Compound & Symmetry & System & Functional & Remark & Result \\
\hline
HfZrCo4Si2 & P4/mmm & - & r²SCAN & - & maximum on-site magnetic moment 1.19 Bohr magnetons; magnetisation μ$_{0M}$ 0.44 T; magnitude of the spin polarisation of the Fermi-level density of states 100 %; FM stabilisation energy against the most favourable competing order 146 meV per magnetic atom \\
sodium manganese arsenide NaMnAs & P4/nmm & - & r²SCAN & - & ΔH$_f$ -0.69 eV per atom \\
calcium aluminum oxide CaAl$_2$O$_4$ & R$\bar{3}$m & - & r²SCAN & - & net spin moment 0.00 μB/atom \\
Ba3Sr6La6Al6Re4O35 & C2/m & (001) surface & r²SCAN & may be polar & surface formation energy 1.52 J/m² \\
nickel zirconium oxide Ni$_2$ZrO$_5$ & Cmcm & - & r²SCAN+U & - & net spin moment 0.25 μB/atom \\
V2MoO6 & P21/c & - & r²SCAN+U & not an altermagnet & spin polarisation of the current along its most favourable direction 0.00 %; largest altermagnetic band splitting 0.00 eV; average altermagnetic spin splitting 0.000 eV \\
chromium germanide CrGe$_4$ & C2 & - & r²SCAN & - & ΔH$_f$ 0.26 eV per atom \\
CoMnO4 & I41md & - & r²SCAN & - & crystallographic density D$_x$ 5.57 g/cm3; E$_{coh}$ 4.75 eV per atom \\
Sc-Pt-In compound ScPt$_2$In & Fm$\bar{3}$m & - & r²SCAN & - & shear modulus 27.5 GPa; Young's modulus (Y) 78 GPa \\
zirconium molybdenum nitride ZrMoN$_2$ & Pnma & - & r²SCAN & - & crystallographic density D$_x$ 8.11 g/cm3; energy relative to the most stable decomposition products -34 meV/atom; E$_{coh}$ 6.51 eV per atom; density of states at the Fermi level 0.29 per eV per atom \\
potassium thallium bismuth fluoride KTlBiF$_6$ & Pmmm & - & QSGW & - & calculated VBM–CBM gap 5.41 eV \\
Sc$_4$B$_3$Bi & P$\bar{6}$m2 & - & r²SCAN & - & net spin moment 0.00 μB/atom \\
CaCl$_2$F$_8$ & I422 & - & r²SCAN & - & net spin moment 0.00 μB/atom \\
pentahydrite (MgSO$_4$·5H$_2$O) & - & (111) surface & r²SCAN+rVV10 & - & surface formation energy 0.35 J/m² \\
Zr-Cr-Ag compound Zr$_2$CrAg & Fm$\bar{3}$m & - & r²SCAN & - & ΔH$_f$ 0.13 eV per atom \\
Mn-Pd compound Mn$_4$Pd & I4/m & - & r²SCAN & - & calculated VBM–CBM gap 0.00 eV \\
manganese iron selenide Mn$_2$FeSe$_3$ & P4/nmm & (001) surface & r²SCAN & - & surface formation energy 0.11 J/m² \\
MnTaO4 & I41md & - & r²SCAN & - & crystallographic density D$_x$ 7.45 g/cm3; E$_{coh}$ 6.43 eV per atom \\
copper germanide CuGe$_3$ & Cmmm & - & r²SCAN & - & calculated VBM–CBM gap 0.00 eV \\
calcium zinc oxide Ca$_3$Zn$_2$O$_5$ & Pmn2$_1$ & - & r²SCAN & - & average volume per atom 13.0 Å³/atom \\
lead tantalum oxide Pb$_5$Ta$_4$O$_{15}$ & P$\bar{3}$m1 & - & r²SCANh & - & average volume per atom 13.4 Å³/atom \\
Ba2BiCoO5 & Pbcm & - & r²SCAN+U & - & maximum on-site magnetic moment 2.74 Bohr magnetons; magnetisation μ$_{0M}$ 0.00 T; FM stabilisation energy against the most favourable competing order -11 meV per magnetic atom \\
lithium molybdenum cobalt germanide LiMo$_4$Co$_5$Ge$_5$ & I$\bar{4}$ & (310) surface, non-spin-polarized & r²SCAN+rVV10 & - & surface formation energy 2.80 J/m² \\
Mn2VI6 & Pnnm & - & r²SCAN+U+rVV10 & - & largest altermagnetic band splitting 0.09 eV; average altermagnetic spin splitting 0.006 eV; E(lowest non-altermagnetic order) − E(lowest altermagnetic order) 0.3 meV per magnetic atom \\
orthorhombic LaYO$_3$ & Pnma & - & derived from the RPA on formation and cohesion (on r²SCAN's orbitals) & - & RPA formation energy per O atom -6.24 eV \\
ordered ScSe$_{0.5}$S$_{0.5}$(01$\bar{1}$2) surface & R3m & - & r²SCAN & - & surface formation energy 0.93 J/m² \\
lanthanum bismuth palladium sulfide LaBiPdS$_5$ & P2$_1$/c & - & r²SCAN+rVV10 & - & average volume per atom 22.0 Å³/atom \\
InGa3O6 & Pbca & - & r²SCAN & - & crystallographic density D$_x$ 5.92 g/cm3; energy relative to the most stable decomposition products 42 meV/atom; E$_{coh}$ 4.78 eV per atom \\
Co-Ru-Al compound Co$_3$Ru$_4$Al & Im$\bar{3}$m & - & r²SCAN & - & average volume per atom 13.0 Å³/atom \\
Sc2B3N5 & C2 & - & r²SCAN & - & average volume per atom 9.6 Å³/atom \\
Ba-Mg-Pb compound BaMgPb & P4/nmm & - & r²SCAN & - & average volume per atom 34.1 Å³/atom \\
K$_4$Si$_2$(OH)F$_{11}$(111) surface & P2$_1$2$_1$2$_1$ & - & r²SCAN & - & surface formation energy 0.19 J/m² \\